TlGaSSe [P3m1], +2.25% uniaxial strain along [1-100] / rev-vdW-DF2 / E(ε) − E(0): 1.982 meV per atom / stress along the uniaxial loading direction (positive for tension): 1.135 GPa
GeS$_2$ [P4$_2$/nmc], +3% uniaxial strain along [001], other dimensions held / r2SCAN+D3(BJ) / E(ε) − E(0): 1.508 meV per atom / stress along the uniaxial loading direction (positive for tension): 0.676 GPa
AgPbSeF [P4/nmm], -1% biaxial strain in the (001) plane / PET-OMAD-S (machine-learned potential) / E(ε) − E(0): 1.079 meV per atom / average of the two in-plane principal stresses (tension taken as positive): -0.889 GPa
Fe$_3$Pt$_{12}$Al [P4/mmm], +0.75% biaxial strain in the (001) plane / MACE-MPA-0 (machine-learned potential) / E(ε) − E(0): 1.501 meV per atom / average of the two in-plane principal stresses (tension taken as positive): 2.092 GPa
IrRu$_7$ [Fm$\bar{3}$m], +2.25% shear strain between [110] and [001] / MACE-MPA-0 (machine-learned potential) / E(ε) − E(0): 6.290 meV per atom / shearing stress: 6.346 GPa
Zn$_2$HgTe$_3$ [P1], -2.4% uniaxial strain along [001] / r2SCAN / E(ε) − E(0): 3.098 meV per atom / stress along the uniaxial loading direction (positive for tension): -1.487 GPa
Pb$_4$SSe$_2$Te [C2/m], +1.5% biaxial strain in the (001) plane, other dimensions held / PBEsol / E(ε) − E(0): 5.020 meV per atom / average of the two in-plane principal stresses (tension taken as positive): 1.829 GPa
Ru$_3$Co$_2$ [I4/mmm], +1.2% uniaxial strain along [001] / LDA / E(ε) − E(0): 1.620 meV per atom / stress along the uniaxial loading direction (positive for tension): 3.660 GPa